Calculated properties

Q: What does B3LYP-D4/C-PCM give for the second intermediate in the aqueous oxidation of the Si-Sn bond of SiH2(OH)-SnH3 (a cluster model of SiGeSn) by HO2⁻ (3 further explicit waters, etchant at 1 mol/L, multistep oxidation; at this point: with the bond broken and a new group on the center)?
A: The length of the Si–Sn bond to the leaving group is 4.812 angstrom.

Task: estimate the r2SCAN+rVV10 result for a (001)-oriented SrRuO₃/P4mm-BaTiO₃/SrRuO₃ heterostructure with SrO-terminated electrodes under short-circuit boundary conditions (25 cation planes thick, ending in TiO2, cubic perovskite SrRuO3 strained to fit the film, abrupt single-domain model, planes counted from the interface that the polarization points away from) (remark: not checked against measurements).
Answer: LDOS at EF (cation plane 1) 0.040 per eV per cation, LDOS at EF (cation plane 2) 0.0016 per eV per cation, LDOS at EF (cation plane 3) 0.0013 per eV per cation, LDOS at EF (cation plane 4) 3.3e-05 per eV per cation, LDOS at EF (cation plane 5) 5.3e-05 per eV per cation and LDOS at EF (cation plane 6) 1.1e-06 per eV per cation

Q: What does B2GP-PLYP-D3(BJ)//ωB97X-D3(BJ) give for the gas-phase dissociative electron attachment e⁻ + S(O)H → SH + O⁻ (remark: not checked against measurements)?
A: The thermodynamic energy threshold E_thr at 0 K is 2.71 eV.

Q: What does r2SCAN+rVV10 give for an N atom (in AlCl2H5HfN3; bonded to 2 H, Al and Hf) of the adsorbed product of the step Hf-N-H* + AlCl3 → Hf-N-AlCl2* + HCl (earlier: HfCl4 binds at N-H and loses Cl as HCl, then NH3 replaces the grafted group's Cl with NH2, releasing HCl (three times)) on β-Si3N4(0001) with 6.0 NH2 and 6.0 NH per nm² (coverage 0.67 per nm²) (remark: the product may have lower forms)?
A: The N–H bond length is 1.01 angstrom, the N–Al bond length is 1.91 angstrom, the N–Hf bond length is 2.35 angstrom and the vertical distance above the highest heavy atom of the adsorbate-free surface is 2.6 angstrom.

Task: estimate the r2SCAN-D4/SMD//B3LYP-D4 with no outer waters result for the aqueous conversion of [MoO2(H3SiO4)(OH)(H2O)2] (distorted octahedral, singlet, ligand bound by 1 O, protonated at O ×3) to [MoO2(H3SiO4)(OH)(H2O)] (trigonal bipyramidal, singlet, ligand bound by 1 O, protonated at O ×3) (balanced by liquid water; ligand, in any protonation state: silicate) (remark: not checked against measurements).
Answer: standard free energy change ΔG° at 25 °C -1.8 kJ mol⁻¹

Q: What does r2SCAN+rVV10 give for B3-type AlN with cation-site occupancies of 25% Mg and 25% Ti (cell and ions relaxed to zero stress, single Al₂₄Mg₁₂Ti₁₂N₄₈ SQS cell)?
A: The effective coordination number (ECN) of N is 3.8 and the mean bond length around N is 1.932 angstrom.

Q: What does r2SCAN-D4//PBE0-D3(BJ) give for the gas-phase reaction BH2(OiPr) → BH3 + Me2CO (remark: not checked against measurements; the saddle lies below the separated products)?
A: The Δ‡H at 298 K (one step) is 172.5 kJ mol⁻¹.

Q: What does r2SCAN+rVV10 give for a surface Ru atom (bonded to 6 Al and 4 Ru, and to Cl of the adsorbate; 0.2 Å above the adsorbate-free surface's top heavy atom; one of 4 alike) beside intact adsorbed MoCl5 on clean RuAl(110) (at a coverage of 1.00/nm²) (remark: at best metastable, as a reacted form is lower)?
A: The shortest Ru–Al bond length is 2.55 angstrom, the longest Ru–Al bond length is 2.71 angstrom, the shortest Ru–Ru bond length is 2.99 angstrom, the upper end of the Ru–Ru bond-length range is 3.12 angstrom and the distance from surface Ru to the bonded Cl atom of the adsorbate is 2.37 angstrom.

Q: What does PBEsol with a finer k-mesh on r2SCAN+rVV10 geometries give for an MFM capacitor at V = 0 (film: Pca21 Hf₀.₅Zr₀.₅O₂ (001), both electrodes: TiN (111) with Ti termination) (8 cation planes thick, ordered alloy, rock-salt TiN strained to fit the film, abrupt single-domain model, polarization counted from cubic fluorite, with 1/2 O removed for each outermost cation at its top interface, polarized toward the top interface) (remark: the same calculation in HSE06 missed its lab check; the film became distorted at an interface)?
A: The n-type Schottky barrier with polarisation pointing away from the interface is 0.70 eV, the electron injection barrier at the electrode to which the polarization points is 0.53 eV, the φBp at the interface where P points from the electrode into the film is 3.32 eV and the hole Schottky barrier height with polarization pointing toward the interface is 3.49 eV.

Q: What does r2SCAN+rVV10 give for wurtzite Al₀.₆₇Sc₀.₃₃N alloyed with Hf at 4.17% of the metal sites and C at 4.17% of the non-metal sites (0 GPa, Al₃₀Sc₁₆Hf₂C₂N₄₆ quasirandom supercell, single configuration, one polar domain) (remark: not checked against measurements)?
A: The piezoelectric tensor component e33 is 2.86 C m⁻², the piezoelectric tensor component e31 is -0.76 C m⁻², the piezoelectric tensor component e15 is -0.20 C m⁻² and the effective e31 of a clamped film is -2.75 C m⁻².

Q: What does r2SCAN on r2SCAN+rVV10 geometries give for a C atom (in C4H9AlO; bonded to O and 2 C) of the adsorbed product of the step O-AlMe(OiPr)* + H → O-AlMe(OCMe2)* + H2 (earlier: AlMe2(OiPr) monomer binds at O-H and loses Me as CH4) on (101) surface of α-cristobalite SiO₂ with a single-silanol density of 4.9 nm⁻² (at a coverage of 0.61/nm²) (remark: the product may have lower forms)?
A: The C Bader charge (ground state) is 0.51 e, the net Bader charge of the core-ionized carbon atom, core-hole charge included is -0.34 e, the m_spin at the C site (ground state) is 0.45 Bohr magnetons, the spin moment on the carbon atom in the core-hole final state is 0.49 Bohr magnetons and the adsorbate Bader electron gain in the core-hole state (overstates charge transfer) is 0.10.

Q: What does r2SCAN give for Ru on Al's site paired with one Al vacancy in Ru2Al3 [I4/mmm] (remark: this method missed its lab check on diffusion in compounds; its lowest form is Ru vacancy plus 2 × Ru on Al's site; uses lower magnetic states in which it wasn't relaxed)?
A: The effective formation energy at 300 °C and exact stoichiometry is 3.75 eV.

Task: estimate the ωB97M-V//ωB97X-D3(BJ) result for the gas-phase dissociative ionization e⁻ + Ir(CO)3(NO) → Ir(CO)3⁺ + NO + 2 e⁻ (remark: not checked against measurements; far from the other functionals).
Answer: thermodynamic energy threshold E_thr at 0 K 9.27 eV

Task: estimate the r2SCAN result for As substituting for Si at the Σ5 (001) twist grain boundary in diamond-cubic Si (substituting for Si 0.6 Å from the boundary plane, charge 0, one solute atom per 1.48 nm²) (remark: not checked against measurements; a carrier is delocalized, so it depends on the cell's size).
Answer: ΔE_seg (bulk Si substitutional reference, negative = exothermic segregation) -0.19 eV

Q: What does RPBE ΔSCF on r2SCAN+rVV10 geometries give for a Hf atom (in C11H24HfN3, which has no bond to the surface; bonded to 3 N and 5 C) of reacted HfCp(NMe2)3 (turned into C11H24HfN3 (with H from the slab, with no bond to the surface)) on H_fcc/Ru(0001) at θ_H = 1 (at a coverage of 0.99/nm²) (remark: not checked against measurements; other products may be lower; the hole is probably overscreened in this small cell; a charge-transfer final state, so the main line may lie higher; less sure for a transition metal in a compound)?
A: The core-level Hf 4f7/2 binding-energy shift (relative to Hf bonded to 3 N and 5 C in gaseous HfCp(NMe2)3, after adding the adsorbate-free surface's work function) is 1.01 eV.

Task: estimate the optB88-vdW//rev-vdW-DF2 result for Mo(PhEt) adsorbed on Mo(321) (PhEt: ethylbenzene) (remark: the same calculation in rev-vdW-DF2 missed its lab check).
Answer: ΔEf (vs. Mo(s), CH₄(g), H₂(g)) 5.37 eV

Q: What does r2SCAN give for a Clᵢ center in cubic Ir-Al compound IrAl [Pm-3m] (energetically preferred site, Cl with 2 Al and 2 Ir neighbors) (remark: the real crystal is probably full of vacancies, unlike this ideal one)?
A: The Bader charge on Cl is -0.96 e and the QTAIM atomic basin volume of Cl is 13.6 Å³.

Q: What does rev-vdW-DF2 give for the reaction dmap* → CH3N(CH3)CH2CH(CH2)O* + H* on Al-terminated θ-CuAl2(001) (dmap: 1-dimethylamino-2-propoxide) (remark: this method missed its lab check)?
A: The activation energy from the adsorbed reactant is 1.63 eV.

Task: estimate the r2SCAN result for H_i in low-density a-InGaZnO₄ (ρ = 5.24 g/cm³) (remark: a learned potential made the glass; not checked against measurements; the RPA puts such levels lower in energy; some of its traps are shallow in r2SCAN, and may ionise in a larger cell).
Answer: sample-to-sample standard deviation of the ε(+1/-1) charge transition level, each charge state at its most stable site 0.15 eV

Q: What does r2SCAN+rVV10 give for a free-standing HfO₂ slab (parent phase: polar orthorhombic Pca21, orientation: (011), cation layers: 6) (polar axis along c, 3 H₂O adsorbed on each surface and 1 H⁺ transferred from the positive to the negative surface per 37 Å² cell) (remark: not checked against measurements; some molecules are loosely bound and turn easily; sensitive to the arrangement of H; the k-mesh can miss a band edge)?
A: The ionization potential of the positively poled surface is 6.49 eV, the ionization potential of the negatively polarized surface is 6.69 eV, the EA (positive polar face) is 1.37 eV, the P− surface electron affinity is 1.58 eV and the theoretical VBM–CBM gap (counting any surface states) is 5.11 eV.

Task: estimate the ωB97M-V/SMD//B3LYP-D4 result for HF-mediated Si–N bond cleavage in the Si(NH₂)₂(OH)-N(SiH₃)₂ cluster model of SiN_x in water (3 additional explicit water molecules, 1 M etchant, associative mechanism) (remark: this method missed its lab check; probably overstates the barrier, as another protonated group would leave first; another path, with a much lower barrier, may be taken instead; ωB97M-V's Si-N barriers are far below those from measured etch rates).
Answer: effective activation Gibbs energy at 25 °C (maximum rise above the lowest preceding minimum, reactants included) 74.4 kJ mol⁻¹ and common logarithm of the transition-state theory (TST) rate per bond per second in 1 molar etchant at 25 °C -0.2

Q: What does optB88-vdW//r2SCAN+rVV10 give for the reaction O-H* + MoO2Cl2 → O-MoO2Cl* + HCl at a full inhibitor layer of HCOOH (bound by HCOOH + OH* → CHO2* + H2O; 4.5 per nm²), less one molecule per cell, on amorphous Al₂O₃ surface with an OH density of 7.2 nm⁻² (1.11 nm² surface unit cell) (remark: not checked against measurements; one patch of a glass that a learned potential made; the slab has a lower form)?
A: The reaction energy from the separated reactants to the adsorbed products is -0.21 eV and the E(separated products) − E(separated reactants) is 0.34 eV.

Q: What does rev-vdW-DF2 give for one W atom filling a single Al vacancy 2.5 Å beneath the Al/Sc-terminated (111) facet of Al₃Sc?
A: The W height above the topmost atoms of the clean surface is -2.51 angstrom, the W displacement from the ideal lattice site is 0.00 angstrom, the W–Al nearest-neighbour distance is 2.81 angstrom, the W–Sc nearest-neighbour distance is 2.83 angstrom, the W Bader charge is -1.66 e and the maximum displacement of the host atoms is 0.14 angstrom.

Task: estimate the ωB97X-D3(BJ) result for gaseous CBr2I2⁻ (doublet, anion of: dibromodiiodomethane).
Answer: center-to-ligand C-Br separation 1.930 angstrom, min. C-I distance (centre to ligand) 2.129 angstrom, longest C–I distance from the central atom to a ligand 2.701 angstrom, angle between two C–Br bonds 110 °, smallest ∠(Br–C–I) 109 ° and largest bromine–carbon–iodine bond angle 110 °